DFT results

Calculations on a vacuum-separated ZrO2 (011) slab containing 8 cation planes and constructed from the non-centrosymmetric orthorhombic structure (space group Pca2_1) (polar axis c, 1×2 cell, with 3 × (F⁻ added on the positive face and O replaced by F on the negative face) per 76 Å² cell) with r2SCAN+rVV10 (remark: not checked against measurements; includes the effect of the field from its faces' net charge; it may have no barrier to the lower form; only metastable) yield an excess stress per surface in the direction of the 5.27 Å cell edge (positive values tensile) of -0.72 N/m, a surface excess stress per side of the slab, at right angles to the 5.27 Å cell axis (negative if compressive) of 3.42 N/m and a magnitude of the excess shear stress per face along the 5.27 Å cell edge of 0.35 N/m.